{"formula": "initially bare β-Si3N4(10-10), then modified (added HF: 0.8 per nm²)", "case": "recoil ejection of SiF from the surface, kick along the outward normal to the group SiF as a whole, which has 3 Si-N bonds to the surface and whose Si lies 1.58 Å below the highest atom, 1.32 nm² cell at 0 K, one trajectory after a recoil of 15.37 eV", "xc": "r2SCAN molecular dynamics", "pull-back force on SiF at 6.87 fs [eV/Å]": 8.58, "pull-back force on SiF at 14.23 fs [eV/Å]": 9.80, "pull-back force on SiF at 24.31 fs [eV/Å]": 5.50, "pull-back force on SiF at 37.81 fs [eV/Å]": 2.29, "pull-back force on SiF at 52.81 fs [eV/Å]": 1.88, "pull-back force on SiF at 72.31 fs [eV/Å]": 0.83}